{"formula": "TiS/AlGaN2(10-10) interface", "xc": "r2SCAN", "interface energy [J/m²]": 1.54}
{"formula": "ErZn12/Cd2SeTe(001) interface", "xc": "r2SCAN", "interface energy [J/m²]": 0.31}
{"formula": "Ru2Si on Si(111), with segregated Hf", "xc": "r2SCAN", "interface energy [J/m²]": -0.28}
{"formula": "ScNiGa2/β-Ga2O3(001) interface", "xc": "r2SCAN", "interface energy [J/m²]": -0.23}
{"formula": "C49-TiSi2/CdS(10-10) interface", "xc": "r2SCAN", "interface energy [J/m²]": 0.10}
{"formula": "InBi/CdTe(001) interface", "xc": "r2SCAN", "interface energy [J/m²]": 0.13}
{"formula": "ZrIr3 on GaSb(001)", "xc": "r2SCAN", "interface energy [J/m²]": 0.90}
{"formula": "Nb3Ge/O-terminated diamond(111) interface", "xc": "r2SCAN", "interface energy [J/m²]": -4.05}